Q: What does r2SCAN meta-GGA give for an O atom (bonded to 1 In and 2 Ga; 3.88 Å from the defect) at interstitial H (charge -1; as a hydroxyl; nearest metals In at 2.5 Å, Ga at 2.6 Å, Ga at 2.7 Å, In at 2.8 Å and Ga at 2.9 Å) in am-InGaZnO₄ (remark: not checked against measurements; a learned potential made the glass; metals trap two of the electrons, and in HSE06 such forms are almost never as stable as charge +1; without the cell's charged background, about 0.2 eV higher per unit of positive charge; with the core hole its sign may differ)?
A: The initial-state chemical shift of the O 1s binding energy from its mean in the defect-free film is 0.43 eV and the defect-induced initial-state shift in the O 1s binding energy of the same atom is -0.04 eV.